Au1 Ba1 S1 Sc1 Se2 [Cmcm, orthorhombic] | hybrid DFT (HSE06) | calculated band gap: 1.67 eV